First-principles data

[GGA-PBE] InCu₄Ge (P-6m2): mean atomic volume = 14.8 Å3/atom
[GGA-PBEsol] PbSi₂Ge₃ (Cm): mean density of states in a window of roughly ±0.4 eV centred on EF = 0.102 states/eV per atom
[r2SCAN meta-GGA] YLuTa2O8 (P2), +2.4% biaxial strain in the (010) plane: mean in-plane stress σ∥ (positive = tensile) = 7.770 GPa
[DFT-LDA] BiVTe4 (Pmn21), on the lattice of BiTaTe4: magnetic moment per atom = 0.16 μB/atom
[r²SCAN+rVV10] Ge₂Ga₂Te₅ (P-3m1), +3% (0001) biaxial strain: a = 4.211 angstrom, unit-cell parameter c = 16.24 angstrom, theoretical density = 6.144 g/cm^3, mean NN distance = 2.849 angstrom, distance from tellurium to the closest atom in its first coordination shell = 2.754 angstrom, longest Te–X distance (X = first-shell neighbor) = 3.106 angstrom
[GGA-PBEsol] TiHfFe4 (F-43m) (remark: doubtful): magnetic moment per atom = 0.94 μB/atom
[HSE06 hybrid DFT] AuHO (Aem2), -2.4% (100) biaxial strain (remark: doubtful: the step to a band edge, which was taken from another method's bands, may not hold here): computed direct band gap = 1.327 eV
[GGA-PBE] IrMo₃O₈ (R-3), (0001)-plane biaxial strain: -2.4%, cell clamped out of plane: magnetic moment per atom = 0.36 μB/atom